Calculations on orthorhombic ordered Ga$_{0.75}$Al$_{0.25}$Sb$_{0.5}$As$_{0.5}$ (space group Pmm2, #25) (2/2 SL) with r2SCAN yield a hole effective mass (harmonic mean over directions) of 0.103 m_e.

With WC, we obtain for Sc2In2AlGaN6 (space group Pmm2, no. 25) (1:1 superlattice) a hole effective mass (harmonic mean over directions) of 0.476 m_e.

With LAK, we obtain for tetragonal ordered ZnS$_{0.5}$Te$_{0.25}$Se$_{0.25}$ (space group P-4m2, #115) (1/1 SL) (remark: doubtful) a hole effective mass (harmonic mean over directions) of 0.483 m_e.

With RPBE, we obtain for AlScBi2O6 (space group R3, #146) (1:1 superlattice) (remark: doubtful) a hole effective mass (harmonic mean over directions) of 2.041 m_e.

Calculations on tetragonal niobium dioxyfluoride (NbO$_{2}$F) (space group P4/mmm, #123) with PBEsol (remark: doubtful) yield a hole effective mass (harmonic mean over directions) of 1.711 m_e.

With PBEsol, we obtain for orthorhombic indium(I) iodide (InI) (space group Cmcm, #63) a hole effective mass (harmonic mean over directions) of 0.190 m_e.

With PBEsol, we obtain for rhombohedral Al$_{2}$LaO$_{6}$Y (space group R32, #155) (1/1 SL) (remark: doubtful) a hole effective mass (harmonic mean over directions) of 0.982 m_e.

With PBE+D3(BJ), we obtain for AlAsS2Se2 (space group P-4) a hole effective mass (harmonic mean over directions) of 0.638 m_e.

With PBEsol, we obtain for tetragonal Ge$_{2}$NiPtZr$_{2}$ (space group P-4m2, #115) (1/1 SL) a hole effective mass (harmonic mean over directions) of 0.480 m_e, a Hill shear modulus of 73.93 GPa and a Hill Young's modulus E$_{H}$ of 191.2 GPa.

Calculations on orthorhombic ordered AlSb$_{0.5}$As$_{0.5}$ (space group Pmn2$_{1}$, #31) (2/2 SL) with PBE yield a hole effective mass (harmonic mean over directions) of 0.337 m_e, a Hill shear modulus of 33.56 GPa, a Hill Young's modulus E$_{H}$ of 84.16 GPa, a Hill-averaged Poisson ratio of 0.254, a hardness (Vickers, empirical estimate) of 5.067 GPa and a polycrystalline P-wave velocity of 5.111 km/s.

Calculations on monoclinic S$_{3}$SnTeZr (space group P2$_{1}$, #4) (4/4 SL) with PBE yield a hole effective mass (harmonic mean over directions) of 3.337 m_e.

With PBEsol, we obtain for hexagonal ordered Hg$_{0.5}$Mg$_{0.5}$S (space group P6$_{3}$mc, #186) a hole effective mass (harmonic mean over directions) of 0.289 m_e.

Calculations on cubic AlO$_{3}$Sb (space group Pm-3m, #221) with PBEsol+D3(BJ) yield a hole effective mass (harmonic mean over directions) of 0.250 m_e.

With LDA (VWN), we obtain for Pb3CdS4 (space group R-3m) a hole effective mass (harmonic mean over directions) of 0.282 m_e.

With LDA, we obtain for orthorhombic S$_{2}$Se$_{2}$SnZr (space group P222$_{1}$, #17) (2/2 SL) (remark: doubtful) a hole effective mass (harmonic mean over directions) of 1.487 m_e.

Calculations on monoclinic CdHg$_{4}$MgSe$_{6}$ (space group C2, #5) (1/1 SL) with PBEsol yield a hole effective mass (harmonic mean over directions) of 0.603 m_e.

With PBEsol, we obtain for tetragonal LiNaTe (space group P4/nmm, #129) (remark: doubtful) a hole effective mass (harmonic mean over directions) of 0.456 m_e.

With PBEsol, we obtain for tetragonal ordered CaTe$_{0.5}$Se$_{0.5}$ (space group P4/mmm, #123) (1/1 SL) a hole effective mass (harmonic mean over directions) of 0.328 m_e.

Calculations on Al2GaSb3 (space group I-4m2) with PBE yield a hole effective mass (harmonic mean over directions) of 0.102 m_e.

Calculations on orthorhombic ordered Mg$_{0.5}$Cd$_{0.5}$Se$_{0.5}$S$_{0.5}$ (space group I2$_{1}$2$_{1}$2$_{1}$, #24) (1/1 SL) with PBEsol yield a hole effective mass (harmonic mean over directions) of 0.438 m_e.

With PBEsol, we obtain for SnMgSiGeN4 (space group Cm) (1 + 1 superlattice) (remark: doubtful) a hole effective mass (harmonic mean over directions) of 0.610 m_e.

With LDA, we obtain for rhombohedral CuNbO$_{3}$ (space group R-3c, #167) (remark: doubtful) a hole effective mass (harmonic mean over directions) of 2.490 m_e.

With revPBE, we obtain for ScInN2 (space group P3m1) (1 + 1 superlattice) (remark: doubtful) a hole effective mass (harmonic mean over directions) of 0.597 m_e.

Calculations on rhombohedral BiLi$_{2}$NbO$_{6}$ (space group R-3, #148) (1/1 SL) with PW91 yield a hole effective mass (harmonic mean over directions) of 2.304 m_e.

Calculations on monoclinic ordered WSSe$_{0.75}$Te$_{0.25}$ (space group Pm, #6) with GFN1-xTB (tight binding) (remark: doubtful: it relaxed to a cell whose proportions differ from the given one's by over 8%) yield a hole effective mass (harmonic mean over directions) of 1.487 m_e, a Hill shear modulus of 47.25 GPa, a Hill Young's modulus E$_{H}$ of 114.8 GPa, a max. Γ phonon freq. (computed cell) of 425.3 cm-1 and a Hill-averaged Poisson ratio of 0.215.

With revPBE, we obtain for rhombohedral B$_{2}$PSb (space group R3m, #160) a hole effective mass (harmonic mean over directions) of 0.257 m_e.

Calculations on half-Heusler GePtTi with LDA yield a hole effective mass (harmonic mean over directions) of 0.633 m_e.

With LDA, we obtain for Y4AlInN6 (space group Pmmn) (2 + 2 superlattice) a hole effective mass (harmonic mean over directions) of 0.432 m_e.

Calculations on cubic BaTiO3 (space group Pm-3m) with PBEsol (remark: doubtful) yield a hole effective mass (harmonic mean over directions) of 1.099 m_e.

Calculations on orthorhombic GeHfO$_{8}$Si$_{2}$ (space group Imm2, #44) (1/1 SL) with PBEsol yield a hole effective mass (harmonic mean over directions) of 1.545 m_e.

With SCAN, we obtain for trigonal ordered Cd$_{0.25}$Hg$_{0.25}$Zn$_{0.5}$S$_{0.5}$Se$_{0.5}$ (space group P3m1, #156) (2/2 SL) a hole effective mass (harmonic mean over directions) of 0.322 m_e.

Calculations on monoclinic BrClPd (space group P2/c, #13) (2/2 SL) with GLLB-SC yield a hole effective mass (harmonic mean over directions) of 2.246 m_e.